[RPBE ΔSCF on r2SCAN+rVV10 geometries] pristine Pt(111), C atom (in C11H10Co2O5; bonded to O and Co, and to Pt of the surface; one of 3 alike) of the adsorbed product of the step CCTBA → CO* + C11H10Co2O5* (CCTBA dissociates at its Co-C bond), surface coverage 0.94 nm⁻² (remark: not checked against measurements; the program warned about the relaxation's electronic state; the product may have lower forms): core-level C 1s binding-energy shift (relative to C bonded to O and Co in gaseous CCTBA, a mean over 6 such atoms, after adding the adsorbate-free surface's work function) = -1.71 eV
[PBEsol ΔSCF on r2SCAN+rVV10 geometries] pristine p(2×2)-reconstructed Ge(100) with buckled dimers, C atom (in C2H5; bonded to 2 H and C, and to Ge of the surface; one of 2 alike) of the adsorbed product of the step ZnEt* → Zn* + Et* (earlier: ZnEt2 dissociates at its bond to Et), surface coverage 0.78 nm⁻² (remark: not checked against measurements; the product may have lower forms): ΔEB(C 1s) versus C bonded to 3 H and C in ZnEt2 vapour = -1.67 eV
[PBEsol ΔSCF on HSE06 geometries] SiO2 on 4H-SiC(11-20), C atom (bonded to 4 Si at 1.88 Å; 3.1 Å from the defect's centre; 3.7 Å into the 4H-SiC from the interface) at a C vacancy (charge 0; 6.9 Å into the 4H-SiC from the interface) in a stack (remark: atoms' shifts narrowly missed their lab check; one small model of the interface): C 1s core-level shift relative to the mean binding energy inside defect-free 4H-SiC = -0.03 eV, initial-state term of the C 1s XPS chemical shift, measured from the mean peak position within the 4H-SiC of the defect-free model = 0.06 eV, final-state contribution to the C 1s core-level shift relative to the mean line inside defect-free 4H-SiC = -0.09 eV
[RPBE ΔSCF on r2SCAN+rVV10 geometries] bare Mo(110), C atom (in C6H6N; bonded to H and 2 C, and to Mo of the surface; C-C 1.43 to 1.45 Å, C-surface Mo 2.39 Å) of the adsorbed product of the step aniline → NHPh* + H* (aniline dissociates at a bond to H), coverage 0.89 per nm² (remark: not checked against measurements; the product may have lower forms): core-level C 1s binding-energy shift (relative to C bonded to H and 2 C in gaseous aniline, C-C 1.39 to 1.40 Å, after adding the adsorbate-free surface's work function) = -0.81 eV
[HSE06 ΔSCF on r2SCAN+rVV10 geometries] bare, unpassivated (-111) surface of the monoclinic polymorph of ZrO2, C atom (in C2F3O2; bonded to 2 O and C) of reacted CF3COOH (split into C2F3O2 (on Zr) and H (on O)), surface coverage 0.75 nm⁻² (remark: not checked against measurements; other products may be lower; less sure, as electrons probably drifted into a level that the hole pulls down): chemical shift ΔEb of the carbon 1s binding energy relative to carbon bonded to 2 oxygen atoms and to carbon in CF3COOH vapour = -2.21 eV
[HSE06 ΔSCF on r2SCAN+rVV10 geometries] a-Al2O3 functionalized with OH at 7.2 groups/nm², C atom (in a molecule with no bond to the surface; bonded to H, 2 C and Mo; one of 12 alike) of intact adsorbed Mo(C6H6)2, surface coverage 0.90 nm⁻² (remark: not checked against measurements; one small patch, and a learned potential made the glass; the surface is metastable, as it has a lower form): core-level C 1s binding-energy shift (relative to C bonded to H, 2 C and Mo in gaseous Mo(C6H6)2) = -0.70 eV
[HSE06 ΔSCF on r2SCAN+rVV10 geometries] Si(100)-(2×1), with one OH and one H on each dimer, and every OH on the same side of the row, C atom (in a molecule with no bond to the surface; bonded to H and 2 N) of intact adsorbed imidazole, coverage 0.85 per nm² (remark: not checked against measurements; the surface is metastable, as it has a lower form): core-level C 1s binding-energy shift (relative to C bonded to H and 2 N in gaseous imidazole) = -0.42 eV
[PBEsol ΔSCF on r2SCAN+rVV10 geometries] bare InAs (110) substrate, C atom (in CH3; bonded to 3 H, and to In of the surface) of the adsorbed product of the step InMe3 → InMe2* + Me*, surface coverage 0.64 nm⁻² (remark: not checked against measurements; the product may have lower forms): C 1s core-level shift relative to C bonded to 3 H and In in gas-phase InMe3 = -1.60 eV
[r2SCAN ΔSCF on r2SCAN+rVV10 geometries] HfO2(001) (monoclinic, hydroxylated, bridging OH at 7.6 nm⁻²), C atom (in C5HF6O2; bonded to H and 2 C) of reacted hexafluoroacetylacetone (enol) (split into C5HF6O2 (on Hf) and H (on O)), surface coverage 0.95 nm⁻² (remark: not checked against measurements; other products may be lower): C 1s CLS (ref. C bonded to H and 2 C in Hhfac gas) = -1.97 eV, initial-state part of the C 1s shift (relative to C bonded to H and 2 C in gaseous Hhfac) = -0.80 eV, final-state (screening) part of the C 1s shift (relative to C bonded to H and 2 C in gaseous Hhfac) = -1.17 eV
[PBEsol ΔSCF on r2SCAN+rVV10 geometries] O(2×2)/Ru(0001) surface with hcp-site O at 1/4 ML coverage, C atom (bonded to 3 H and C) of intact adsorbed HNEtMe, surface coverage 0.99 nm⁻² (remark: not checked against measurements; the hole is probably overscreened in this small cell): core-level C 1s binding-energy shift (relative to C bonded to 3 H and C in gaseous HNEtMe, after adding the adsorbate-free surface's work function) = -0.10 eV
[r2SCAN ΔSCF on r2SCAN+rVV10 geometries] β-Si3N4(0001) termination carrying 6.0 OH + 6.0 NH per nm², C atom (bonded to 3 H and C; one of 2 alike) of intact adsorbed AlMe2(OiPr), surface coverage 0.67 nm⁻² (remark: not checked against measurements; the surface is metastable, as it has a lower form): C 1s XPS chemical shift vs. C bonded to 3 H and one C in gaseous Me2Al(OiPr) = -0.33 eV, initial-state part of the C 1s shift (relative to C bonded to 3 H and C in gaseous AlMe2(OiPr)) = 0.63 eV, ΔBE_fs(C 1s) relative to C bonded to 3 H and C in gas-phase AlMe2(OiPr) = -0.96 eV
[HSE06 ΔSCF on r2SCAN geometries] cubic diamond (C), complex of a substitutional aluminum impurity and a substitutional boron impurity (Al_{C}–B_{C}), charge 0, atom: C with 3 C at 1.50 to 1.52 Å and 1 Al at 1.78 Å, 1.8 Å from the defect (remark: such values missed their lab check; one k-point can split like atoms by about 0.3 eV): C 1s XPS chemical shift relative to the defect-free host = -2.20 eV
[PBEsol ΔSCF on r2SCAN+rVV10 geometries] OH-terminated α-cristobalite SiO2(101) bearing 4.9 single Si–OH groups per square nanometer, C atom (in C2H7O3Si; bonded to 3 H and O; one of 2 alike) of the adsorbed product of the step O-Si(nPr)(OMe)2* + H2O → O-Si(OH)(OMe)2* + C3H8 (earlier: Si(nPr)(OMe)3 binds at O-H and loses OMe as MeOH), surface coverage 0.61 nm⁻² (remark: not checked against measurements; the product may have lower forms): core-level C 1s binding-energy shift (relative to C bonded to 3 H and O in gaseous Si(nPr)(OMe)3, a mean over 3 such atoms) = -0.07 eV
[r2SCAN ΔSCF on r2SCAN+rVV10 geometries] bare a-InGaZnO4, C atom (bonded to H, 2 C and Ru; one of 8 alike) of intact adsorbed Ru(EtCp)2, surface coverage 0.86 nm⁻² (remark: not checked against measurements; one small patch, and a learned potential made the glass; a bond of the surface opens): core-level C 1s binding-energy shift (relative to C bonded to H, 2 C and Ru in gaseous Ru(EtCp)2, a mean over 8 such atoms) = 1.37 eV, initial-state part of the C 1s shift (relative to C bonded to H, 2 C and Ru in gaseous Ru(EtCp)2, a mean over 8 such atoms) = 2.26 eV, final-state (screening) part of the C 1s shift (relative to C bonded to H, 2 C and Ru in gaseous Ru(EtCp)2, a mean over 8 such atoms) = -0.89 eV
[PBEsol ΔSCF on r2SCAN+rVV10 geometries] bare TiN (100) substrate, C atom (in C9H24N3Zr; bonded to 2 H, N and C; C-N 1.47 Å, C-C 1.52 Å) of the adsorbed product of the step Zr(NEtMe)4 → Zr(NEtMe)3* + NEtMe*, surface coverage 0.86 nm⁻² (remark: not checked against measurements; the product may have lower forms; the hole is probably overscreened in this small cell): core-level C 1s binding-energy shift (relative to C bonded to 2 H, N and C in gaseous Zr(NEtMe)4, after adding the adsorbate-free surface's work function) = -1.20 eV
[HSE06 ΔSCF on r2SCAN+rVV10 geometries] GaN(0001), with OH on three in four of the top Ga atoms and H2O on the rest, C atom (in C2H5Zn; bonded to 2 H, C and Zn) of the adsorbed product of the step O-H* + ZnEt2 → O-ZnEt* + C2H6, coverage 0.95 per nm² (remark: not checked against measurements; the slab has an unscreened polarization field; the surface is metastable, as it has a lower form; the product may have lower forms): ΔEB(C 1s) vs. C bonded to 2 H, C and Zn in the free ZnEt2 molecule = -1.47 eV
[r2SCAN ΔSCF on r2SCAN+rVV10 geometries] pristine Ir(111), C atom (bonded to 2 H, N and C; C-N 1.46 Å, C-C 1.52 Å) of intact adsorbed Zr(NEtMe)4, surface coverage 0.63 nm⁻² (remark: not checked against measurements): core-level C 1s binding-energy shift (relative to C bonded to 2 H, N and C in gaseous Zr(NEtMe)4, after adding the adsorbate-free surface's work function) = -0.50 eV, initial-state part of the C 1s shift (relative to C bonded to 2 H, N and C in gaseous Zr(NEtMe)4, after adding the adsorbate-free surface's work function) = 1.43 eV, final-state (screening) part of the C 1s shift (relative to C bonded to 2 H, N and C in gaseous Zr(NEtMe)4, after adding the adsorbate-free surface's work function) = -1.93 eV
[PBEsol ΔSCF on r2SCAN+rVV10 geometries] pristine Co(0001), C atom (in CH3Al; bonded to 3 H and Al) of reacted AlMeCl2 (split into CH3Al (on Co) and 2 × Cl (on Co)), surface coverage 1.19 nm⁻² (remark: not checked against measurements; other products may be lower; the hole is probably overscreened in this small cell): core-level C 1s binding-energy shift (relative to C bonded to 3 H and Al in gaseous AlMeCl2, after adding the adsorbate-free surface's work function) = -1.77 eV
[PBEsol ΔSCF on r2SCAN+rVV10 geometries] bare 4H-SiC(11-20), C atom (bonded to 2 O and C, and to C of the surface) of intact adsorbed acetic acid, coverage 0.93 per nm² (remark: not checked against measurements; at best metastable, as a reacted form is lower): chemical shift ΔEb of the carbon 1s binding energy relative to carbon bonded to 2 oxygen atoms and to carbon in AcOH vapour = -1.70 eV
[r2SCAN ΔSCF on r2SCAN+rVV10 geometries] bare GaAs (110) substrate, C atom (bonded to 3 H and C; one of 2 alike) of intact adsorbed iPrOH, surface coverage 0.74 nm⁻² (remark: not checked against measurements): C 1s XPS binding-energy shift relative to C bonded to 3 H and C in gaseous propan-2-ol, mean over 2 such atoms = -0.41 eV, initial-state part of the C 1s shift (relative to C bonded to 3 H and C in gaseous iPrOH, a mean over 2 such atoms) = 1.00 eV, final-state (screening) part of the C 1s shift (relative to C bonded to 3 H and C in gaseous iPrOH, a mean over 2 such atoms) = -1.41 eV
[PBEsol ΔSCF on r2SCAN+rVV10 geometries] bare hexagonal La2O3(0001) surface, C atom (bonded to 3 H and N; one of 2 alike) of intact adsorbed SiMe3(NMe2), surface coverage 0.83 nm⁻² (remark: not checked against measurements; a little less sure, as it converged slowly): binding-energy offset of the C 1s XPS peak from that of C bonded to 3 H and one N in gas-phase N-(trimethylsilyl)dimethylamine = -0.77 eV
[r2SCAN ΔSCF on r2SCAN+rVV10 geometries] bare InP (110) substrate, C atom (bonded to 3 H and N; one of 2 alike) of intact adsorbed SiMe3(NMe2), surface coverage 0.68 nm⁻² (remark: not checked against measurements): binding-energy offset of the C 1s XPS peak from that of C bonded to 3 H and one N in gas-phase N-(trimethylsilyl)dimethylamine = -0.60 eV, C 1s core-electron binding-energy shift excluding final-state relaxation, relative to C coordinated by 3 H and N in gas-phase SiMe₃(NMe₂) = 1.20 eV, final-state contribution to the C 1s core-level shift relative to C bonded to 3 H and N in gas-phase SiMe3(NMe2) = -1.80 eV
[PBEsol ΔSCF on r2SCAN+rVV10 geometries] adsorbate-free cubic-phase TaN(100) with structural distortion, C atom (bonded to H and 2 C, and to Ta of the surface; C-C 1.39 to 1.52 Å, C-surface Ta 2.47 Å) of intact adsorbed Ru(EtCp)2, surface coverage 0.65 nm⁻² (remark: not checked against measurements; the thin slab distorts; the surface is metastable, as it has a lower form; a lower magnetic state wasn't used; partly dissociated, with a bond stretched by over 18%; the slab is probably too thin, so it may be 0.4 eV off; a bond of the surface opens): carbon 1s core-electron binding energy plus the adsorbate-free surface's work function, relative to C bonded to H, 2 C and Ru in gas-phase bis(ethylcyclopentadienyl)ruthenium(II) (1.43, 1.43 and 2.18 Å from its heavy neighbours) = -2.34 eV
[PBEsol ΔSCF on r2SCAN+rVV10 geometries] bare β-Ga2O3(010), C atom (in C3H9Si; bonded to 3 H and Si; one of 3 alike) of reacted SiMe3Cl (split into C3H9Si (on O) and Cl (on Ga)), coverage 0.73 per nm² (remark: not checked against measurements; the surface is metastable, as it has a lower form; other products may be lower): shift of the carbon 1s binding energy from that of carbon bonded to 3 H and one Si in trimethylsilyl chloride vapour = -0.38 eV
[PBEsol ΔSCF on r2SCAN+rVV10 geometries] bare RuAl (110) substrate, C atom (bonded to 3 H and Pt; one of 2 alike) of intact adsorbed Pt(MeCp)Me3, surface coverage 1.00 nm⁻² (remark: not checked against measurements; partly dissociated, with a bond stretched by over 18%; at best metastable, as a reacted form is lower): C 1s binding energy plus the adsorbate-free surface's work function, minus the 1s binding energy of C bonded to 3 H and Pt in gas-phase Pt(MeCp)Me3 = -1.24 eV